Calculated properties

Within PBEsol, MoCo3 (space group Pm-3m) is found to have a density of states within about 0.4 eV of the Fermi energy of 0.958 states/eV per atom, a spin polarization near EF of -1.18 %, a highest Γ-point phonon frequency of the simulation cell of 282.4 cm⁻¹ and a maximum local spin moment of 0.188 μ_B. Pb2ZnSnTe4 (space group R-3m, rhombohedral) was studied in HSE06, where its mean atomic volume equals 31 A^3/atom. Y2Cu2Sn (space group Cmmm, orthorhombic) was studied in r2SCAN, where its mean atomic volume equals 21 A^3/atom. Rb2ZnGeSe4 (space group I-42m, tetragonal) (-3% isotropic strain within the (100) plane) was studied in PET-MAD-S 1.6 (machine-learned potential), where its energy difference ΔE with respect to the unstrained lattice equals 11.31 meV atom⁻¹ and its mean in-plane stress σ∥ (positive = tensile) equals -2.207 GPa. CsTlIn2I4 (space group P2/m, monoclinic) (uniaxially strained by +1% along [010]) was studied in r2SCAN, where its cell length a equals 8.806 angstrom, its b-axis lattice constant equals 5.140 angstrom, its unit cell dimension c equals 8.821 angstrom, its ρ equals 4.748 g/cm3, its ⟨dNN⟩ equals 3.541 angstrom and its shortest bond length from In to its first coordination sphere equals 3.472 angstrom. Within PBEsol, NaGaGeSe3S (space group P1, triclinic) is found to have an aggregate compressional wave velocity VP of 2.971 km s⁻¹, an aggregate shear-wave velocity VS of 1.566 km s⁻¹ and a Debye temperature from elastic wave velocities of 175.0 K. TaNb2 (space group Cmmm, orthorhombic) was studied in r2SCAN, where its density of states within about 0.2 eV of the Fermi energy equals 1.401 states/eV per atom. Within PBEsol, Sr2PbS4 (space group P2_1/m, monoclinic) (remark: doubtful) is found to have an ε∞ (isotropic average) of 6.356 and a long-wavelength refractive index n∞ averaged over polarisation directions of 2.521. Within PET-OMat-S (machine-learned potential), wurtzite BeTe (space group P6_3mc, hexagonal) is found to have a mean atomic volume of 23 A^3/atom. Within LDA, MnCu2Ga (space group Fm-3m, cubic) is found to have a formation energy of 0.1 eV/atom. TiMo2VSi4 (space group Pmm2, orthorhombic) was studied in r²SCAN+D3(BJ)+SOC, where its density of states within about 0.2 eV of the Fermi energy equals 0.518 states/eV per atom. MgCd4S5 (space group I-4m2) was studied in PET-OMAD-S (machine-learned potential), where its formation energy equals -0.8 eV/atom. Na2CdSnSe2S2 (space group C2, monoclinic) was studied in r2SCAN, where its ε∞ (isotropic average) equals 4.495 and its long-wavelength refractive index n∞ averaged over polarisation directions equals 2.120. Ge3Si5C8 (space group P3m1) was studied in r2SCAN, where its electron effective mass equals 0.39 mₑ. Within r2SCAN, Ge3N4 (space group I-43d, cubic) is found to have a mean atomic volume of 11 A^3/atom. PtSiS (space group Pca21) was studied in HSE06, where its electron effective mass equals 0.26 mₑ.